Calculated properties

Formula & Space group & Theory & Absorption length at 30.4 nm (TDDFT) [nm] & Absorption length at 58.4 nm (TDDFT) [nm] & Reflectivity at 30.4 nm (TDDFT) [%] & Reflectivity at 58.4 nm (TDDFT) [%] \\
\hline
Al3Li2O4N & #36 & DFT-r2SCAN & 28.0 & 8.1 & 0.70 & 20.8 \\